DFT results

Crystal, Space group, System, Theory, Remark, γ_surf [J/m2]
Fe₂PtNi(110), Pmmm, slab thickness = 6.4 Å, WC, doubtful: it includes the strain energy of another functional's geometry, 2.5